Computed values

We ran r2SCAN+rVV10 on the band of the rock of CH3 bonded to Si (mixed with the wag of SiH2 bonded to C and Ge; 2 modes per cell) at the reacting site after the step SiH3CH3(g) → SiH2CH3* + H* (at neighbouring atoms of two dimers in one row (bare Ge and bare Ge)) on clean Si(001)-2×1 (2.4 nm² cell) (remark: not checked against measurements; this method's intensities are noisy on Si and Ge, and weak ones by twofold or more; the product may have lower forms) and found that its infrared intensity per cell for polarization perpendicular to the surface is 94 km/mol.
We ran PBEsol on the band of the wag of NH2 bonded to Ga (mixed with the rock of NH2 bonded to Ga; the highest in wavenumber of 3 such; 6 modes per cell) on NH₂/NH₃-terminated GaN(0001) (3:1 ratio, all surface Ga atoms capped) (1.0 nm² cell) (remark: not checked against measurements; the slab has an unscreened polarization field; rough, from few k-points) and found that its IR intensity per cell summed over both in-plane directions is 550 km/mol.
We ran PBEsol on the band of the torsion of OH bonded to Hf (mixed with the Hf-O stretch of OH bonded to Hf; one mode per cell) at the reacting site before the step OH* + aniline → NHPh* + H2O on hydroxylated (1̄11)-oriented monoclinic HfO₂ surface with 2.3 × 10¹⁴ terminal and 2.3 × 10¹⁴ bridging OH per cm² (1.3 nm² cell) (remark: not checked against measurements) and found that its infrared intensity per cell for polarization perpendicular to the surface is 39 km/mol.
When the band of the N-C stretch of CH2 bonded to C and N (mixed with the rock of CH3 bonded to C; the lower in wavenumber of 2 such; one mode per cell) at the reacting site after the step O-H* + Hf(NEtMe)4 → O-Hf(NEtMe)3* + HNEtMe on α-cristobalite SiO2(101) with 4.9 single silanols per nm² (1.6 nm² cell) is calculated with r2SCAN+rVV10 (remark: not checked against measurements; the product may have lower forms), the infrared intensity per cell for polarization perpendicular to the surface is 12 km/mol.
When the band of the symmetric Hf-N stretch of N bonded to two C and Hf (mixed with the rock of CH3 bonded to N; one mode per cell) at the reacting site after the step Si-H* + Hf(NMe2)4 → Si-Hf(NMe2)3* + HNMe2 on Si₀.₅Ge₀.₅(100)-(2×1):H (one H bonded to each dimer atom) (1.2 nm² cell) is calculated with PBEsol (remark: not checked against measurements; one random arrangement of the alloy; the product may have lower forms; rough, from few k-points), the IR intensity per cell summed over both in-plane directions is 0.6 km/mol.
We ran rev-vdW-DF2 on the band of the symmetric N-H stretch of weakly hydrogen-bonded NH2 bonded to Hf and Si (one mode per cell) at the reacting site after the step N-H* + Hf(OMe)4 → N-Hf(OMe)3* + MeOH on β-Si3N4(0001) with 6.0 NH2 and 6.0 NH per nm² (1.5 nm² cell) (remark: not checked against measurements; the product may have lower forms) and found that its infrared intensity per cell for polarization perpendicular to the surface is 0.5 km/mol.
We ran PBEsol on the band of the skeletal bend at Si bonded to three C and O (mixed with the skeletal bend at In bonded to six O; the lower in wavenumber of 2 such; one mode per cell) at the reacting site after the step O-H* + SiMe3(NMe2) → O-SiMe3* + HNMe2 on hydroxylated bixbyite In2O3(111), with 3.4 bridging OH per nm² (1.8 nm² cell) (remark: not checked against measurements; the product may have lower forms; less sure, as it couples to atoms that were held; rough, from few k-points) and found that its IR intensity per cell summed over both in-plane directions is 63 km/mol.
When the band of the Ge-H stretch of GeH bonded to three Ge (one mode per cell) at the reacting site after the step Si2H6(g) → Si2H5* + H* (at neighbouring atoms of two dimers in one row (bare Ge and bare Ge)) on clean Ge(001)-(2×1) surface (2.6 nm² cell) is calculated with r2SCAN+rVV10 (remark: not checked against measurements; this method's intensities are noisy on Si and Ge, and weak ones by twofold or more; the product may have lower forms), the infrared intensity per cell for polarization perpendicular to the surface is 23 km/mol.
We ran r2SCAN+rVV10 on the band of the wag of NH2 bonded to Al and Hf (mixed with the twist of NH2 bonded to Al and Hf; one mode per cell) at the reacting site after the step N-H* + HfCl4 → N-HfCl3* + HCl on NH₂/H-terminated AlN(101̄0) (one NH₂ on each surface Al, one H on each surface N) (0.9 nm² cell) (remark: not checked against measurements; noisy force constants; the product may have lower forms) and found that its infrared intensity per cell for polarization perpendicular to the surface is 38 km/mol.
When the band of the O-H stretch of weakly hydrogen-bonded OH bonded to two Al and Mo (one mode per cell) at the reacting site after the step O-H* + O-MoF5* → (O)2MoF4* + HF (earlier: MoF6 binds at O-H and loses F as HF) on hydroxylated (0001) surface of α-Al₂O₃ at a bridging OH coverage of 15.3 nm⁻² (1.4 nm² cell) is calculated with rev-vdW-DF2 (remark: not checked against measurements; the product may have lower forms), the infrared intensity per cell for polarization perpendicular to the surface is 1.1 km/mol.
When the band of the Ru-B stretch of B bonded to two Cl and three Ru (mixed with the skeletal bend at B bonded to two Cl and three Ru; one mode per cell) at the reacting site after the step BCl3 → BCl2* + Cl* on bare ruthenium (0001) substrate (1.0 nm² cell) is calculated with r2SCAN+rVV10 (remark: not checked against measurements; the product may have lower forms), the infrared intensity per cell for polarization perpendicular to the surface is 2.1 km/mol.
We ran rev-vdW-DF2 on the band of the antisymmetric Mo-O stretch of O bonded to three Mo (the higher in wavenumber of 2 such; 8 modes per cell) on Mo(110), with half a layer of O in threefold hollows (2×1) (1.1 nm² cell) (remark: not checked against measurements) and found that its infrared intensity per cell for polarization perpendicular to the surface is 0.7 km/mol.